Calculated properties

| Crystal | Space group | Case | Functional | Result |
|---|---|---|---|---|
| CoTeI | Pmmn | V_I^0, 24 atoms per supercell | r2SCAN+rVV10 | density of states within about 0.4 eV of the Fermi level 0.387 states/eV per atom |
| Fe4PtPd | F-43m | Au substituting for Fe, 1 in 16 | r²SCAN | substitution energy 1.00 eV |
| Sr2IrPtSn4 | Amm2 | - | r²SCAN | calculated band gap 0.00 eV |
| Ge8SnSe7 | P1 | close pair | r2SCAN+rVV10 | shortest distance between the two Sn atoms 3.084 Å |
| VTi3N2 | Imma | - | PET-OMAD-S (machine-learned potential) | volume 11.6 Å³ per atom |
| Ag2NaPS4 | I-42m | - | PBEsol | volume 21.7 Å³ per atom |
| Pb4TeSO10 | Cm | - | PBEsol | hole mass (harmonic mean over directions) 1.614 m_e; highest zone-centre vibration of the computed cell 1031 cm⁻¹; energy of mixing from Pb2SO5 and Pb2TeO5 in the C2/m structure 13.45 meV/atom |
| Ni4ZrP2 | P42/mnm | Nb_Zr, 1 of 4 replaced | PBEsol | substitution energy 1.32 eV |